Crystal; Space group; Functional; Magnetic moment [μB per atom]
YTa3C4; R-3m; r2SCAN; 0.00